Computed values

* (2×1)-reconstructed silicon (100) surface with one bromine atom bonded to each dimer atom, one impact of a neutral 25 eV Xe atom, incident along the normal, aimed at a point 0.1 Å from the highest Si atom, on a line that passes 0.77 Å from Br 2.1 Å above the top and 0.10 Å from Si at the top, slab at 0 K, depths below the host's highest atom, negative above it: r2SCAN molecular dynamics (remark: one trajectory, not a mean) substrate kinetic energy E<sub>k</sub> at 1.3 fs 0.00 eV, substrate kinetic energy E<sub>k</sub> at 11.6 fs 0.00 eV, substrate kinetic energy E<sub>k</sub> at 22.3 fs 0.01 eV, substrate kinetic energy E<sub>k</sub> at 33.3 fs 0.15 eV, substrate kinetic energy E<sub>k</sub> at 45.8 fs 3.42 eV, substrate kinetic energy E<sub>k</sub> at 48.8 fs 5.56 eV